Calculated properties

DFT-PBEsol predicts that the (11-20) surface of FeCo (P-6m2) (6.1 Å film) (remark: doubtful) has a mean nearest-neighbor separation of 2.320 angstrom, a slab thickness between the outermost nuclei of 4.666 angstrom and a closest atom–atom distance of 2.289 angstrom.